Crystal  Space group  System  Functional  Defect formation enthalpy ΔHf [eV]
Ag5Pb2O6  P-31m  neutral C interstitial (C_i), 26-atom simulation cell, with respect to the elemental phases  DFT (PBEsol)  1.0